DFT results

Compound & Case & Theory & Remark & Molecular adsorption energy (negative if bound) [eV] \\
\hline
a-HfO₂ slab with 6.7 surface OH per nm² & trichloro(cyclopentadienyl)hafnium adsorbed on a full inhibitor layer of butanethiol (bound by BuSH + OH* → C4H9S* + H2O; 3.3 per nm²), less one molecule per cell,, 1.19 nm² surface unit cell & ωB97M-V//r2SCAN+rVV10 & not checked against measurements; one patch of a glass that a learned potential made & -1.65 \\
methylated amorphous SiO₂ with 2.8 Si-CH₃/nm² and 1.4 OH/nm² (model of SiOCH) & dicobalt hexacarbonyl tert-butylacetylene adsorbed, 1.45 nm² surface unit cell & r2SCAN+rVV10 & not checked against measurements; one patch of a glass that a learned potential made; the slab may have a lower form & -0.75 \\
bare TiN(100) & TiI4 adsorbed on a full inhibitor layer of butanethiol (bound by BuSH → C4H9S* + ½ H2; 5.6 per nm²), 1.78 nm² cell & r2SCAN+rVV10 & not checked against measurements; its electronic state is in doubt; the reference layer relaxed to a lower form & -0.46 \\